Computed values

Q: What does r2SCAN+SOC + Boltzmann transport with a constant mean free path give for Ba2Cd3Bi4 in Cmce (r2SCAN structure, axes a < c < b) (remark: not checked against measurements; without dispersion, so weakly bound layers or chains may lie too far apart)?
A: The three-axis average of the transverse orbital MR at a field-mean free path product of 100 T nm is 3.8 %, the three-axis average of the transverse orbital MR at a field-mean free path product of 1000 T nm is 99 %, the orbital Δρ_∥/ρ_0 averaged over three axes at Bℓ = 100 T·nm is 1.5 % and the orbital Δρ_∥/ρ_0 averaged over three axes at Bℓ = 1000 T·nm is 32 %.

Task: estimate the LAK + Boltzmann transport with a constant mean free path result for CsCl-type LuZn (r2SCAN structure) (remark: not checked against measurements).
Answer: three-axis average of the transverse orbital MR at a field-mean free path product of 100 T nm 1.3 %, three-axis average of the transverse orbital MR at a field-mean free path product of 1000 T nm 22 %, orbital Δρ_∥/ρ_0 averaged over three axes at Bℓ = 100 T·nm 0.25 % and orbital Δρ_∥/ρ_0 averaged over three axes at Bℓ = 1000 T·nm 5.0 %